At the r²SCAN level, Pt₃Cu₇ intermetallic in No. 12 shows a shear modulus of 60.5 GPa, an E of 164 GPa, a Poisson ratio of 0.36, a mass density of 13.4 g cm⁻³, a bulk modulus B of 195 GPa and a universal anisotropy of 1.7. According to r²SCAN, La3Si2O8F in C2/c has a density of states effective mass for electrons of 3.3 m0, an effective density of states in the conduction band at 300 K of 1.5e+20 cm^-3, an energy separation to the next conduction band of 0.02 eV, a hole effective mass m_p* of 2.8 m0, a hole DOS mass m_dh of 4.5 m0 and a hole effective density of states (Nv) at 300 K of 2.4e+20 cm^-3. According to r²SCAN, B₅EuO₁₀Zn in No. 14 has a computed E_g of 0.6 eV. According to r²SCAN, MgHf3Zn4 in Pmmm has a mean atomic volume of 18 Å3/atom. At the r²SCAN level, Ca₂Au₂InAl₃ intermetallic in No. 8 shows a heat of formation of -0.6 eV atom⁻¹. According to r²SCAN+rVV10, C₄H₆AgN₃ in No. 122 has an Ag 4d electron count per atom (filled states) of 9.8, an Ag 4d-band center vs. VBM (occupied states) of -2.65 eV, a C 2p electron count per atom (filled states) of 2.7, a C 2p-band center vs. VBM (occupied states) of -5.94 eV, a N 2p electron count per atom (filled states) of 3.6 and a N 2p-band center vs. VBM (occupied states) of -4.98 eV. At the r²SCAN level, Th₂Hg intermetallic in No. 140 shows a computed energy gap including spin-orbit interaction of 0.00 eV. According to r²SCAN, Y₂MgRh₃Ge₄ (yttrium magnesium rhodium germanide) in No. 115 has a computed E_g of 0.0 eV.